At the ωB97M-V without VV10//ωB97X-D3(BJ) level, gaseous Ir(PMe3) (name: (trimethylphosphine)iridium) (remark: not checked against measurements) shows an isotropic static electronic polarizability of 17.6 Å3.
At the r²SCAN+rVV10 level, a slab model of the tetragonal HfO2 (101) surface (P42/nmc, free-standing, 5 cation layers) (ε∥ = -3% (biaxial), both faces clean, (hkl) in the 3.6 × 3.6 × 5.2 Å setting) (remark: not checked against measurements) shows a surface energy (mean of both faces, relative to the equally strained crystal) of 1.5 J/m², a relative energy (unstrained monoclinic P21/c bulk taken as zero) of 513.9 meV per cation, a ΔE_bulk of the parent crystal at the same strain vs. the strain-free m-phase (P21/c) of 130.0 meV per cation and a vacuum-level difference ΔE_vac between the two sides (absolute value) of 0.00 eV.
According to ωB97M-V//PBE0-D3(BJ), the gas-phase reaction Cr(CO)5(NH3) → Cr(CO)4(NH3) + CO (remark: this method missed its lab check) has a bond dissociation enthalpy at 298 K of 138.8 kJ/mol, a ΔGr at 298 K and 1 bar of 87 kJ/mol, a ΔGr at 500 K and 1 bar of 51 kJ/mol and a ΔGr at 700 K and 1 bar of 15 kJ/mol.
According to rev-vdW-DF2, an ordered monolayer of the carboxylic acid C3H6O2 (R-COOH → RCOO* + ½ H2, R = ethyl) on bare Ru(0001) substrate (coverage 4.54 molecules nm⁻², 2 per surface cell) (remark: this kind of calculation missed its lab check) has a z_max(molecules) − z_max(uncoated surface), excluding H atoms of 4.5 Å.
At the r²SCAN ΔSCF on r²SCAN+rVV10 geometries level, a C atom (bonded to 3 F and C; C-F 1.34 to 1.35 Å, C-C 1.51 Å) of intact adsorbed hexafluoroacetylacetone (enol) on bare Rh(111) (coverage 1.01 per nm²) (remark: its lab check passed, but had no case like this) shows a C 1s binding energy (referenced to the Fermi level, calibrated to one measured line) of 291.60 eV.
At the DFT (r2SCAN) level, an O atom (neighbours In at 2.15 Å (which has 5 O), In at 2.17 Å (6 O), In at 2.18 Å (6 O), In at 2.45 Å (6 O)) in amorphous 2:1:1 indium-gallium-zinc oxide (non-defective cell, melt-quench realization 4) (remark: not checked against measurements; a learned potential made the glass) shows an O 1s XPS binding energy shift (initial-state approximation) referenced to the mean of all O sites in the defect-free film of -0.45 eV.
At the ωB97X-D3(BJ) level, the gas-phase reaction MoOF4 + C6H5OH → Mo(OC6H5)(OH)F4 (second reactant: a molecular model of a phenolic hydroxyl; surface modeled: an oxidised carbon mask, or a resist) shows a ΔSr(T = 298 K, P = 1 bar) of -164.2 J/(mol K) and a ΔZPVE from reactants to products of 2.5 kJ/mol.
At the HSE06 on r²SCAN+rVV10 geometries level, the MoSSe/MoSe2 heterobilayer with AbA BcB stacking (top layer Se-Mo-S from the bottom up) (atomic planes listed from the bottom, A/B/C for anions, layers strained to share one in-plane unit cell) (remark: not checked against measurements) shows a valence band maximum at the Γ point with respect to the top-surface vacuum level of -6.289 eV, a fraction of the VBM state localized on layer 1 from the bottom of 20 %, a fraction of the VBM state localized on layer 2 from the bottom of 80 %, a CBM at K vs. vacuum (top surface) of -4.585 eV, a layer-resolved CBM weight (layer 1, numbered bottom to top) of 0.00 % and a layer-resolved CBM weight (layer 2, numbered bottom to top) of 100 %.
According to HSE06 (partly with r²SCAN force constants) + T-matrix and Boltzmann transport, C on the P site (CP) in zinc-blende gallium(III) phosphide [F-43m, no. 216] (charge state -1, free-carrier scattering neglected, defect concentration 1 × 10²⁰ cm⁻³) (remark: the same calculation in r2SCAN missed its lab check on dopants that give free carriers; the defect's scattering is probably a little low) has a LTC at 300 K with the defect modelled solely by changes in interatomic force constants of 84.1 W/m·K.
At the LAK ΔSCF on r²SCAN geometries level, an O atom (neighbours Zn at 1.84 Å (which has 3 O), Zn at 1.90 Å (4 O), In at 2.07 Å (6 O)) in low-density a-InGaZnO4 model with ρ = 4.75 g·cm⁻³ (non-defective cell, melt-quench realization 3) (remark: not checked against measurements; a learned potential made the glass) shows a ΔBE(O 1s) relative to the O mean in the defect-free film of -0.29 eV.
According to RPBE//rev-vdW-DF2, an adsorbed layer of OH on Si-terminated MnP-type RhSi(011), indexed with b < a < c (supercell area of 1.58 nm²) (remark: not checked against measurements; the surface itself rearranges) has an average formation energy per adsorbate at a coverage of 11.4 nm⁻², relative to gas-phase H2O and H2 of -0.27 eV.
According to DD-PBE0, fluorine incorporated in place of oxygen in an amorphous oxide of In, Ga and Zn in the atomic ratio 2:1:3 (replacing O that had bonds to Ga (1.86 Å), Zn (1.99 and 2.07 Å) and In (2.24 Å), n-type limit (EF at CBM), ½F2 and ½O2 reservoirs) (remark: a learned potential made the glass; not checked against measurements; one site in one model) has an E_form, charge state +1 of 0.15 eV and an E_form, charge state -1 of 0.68 eV.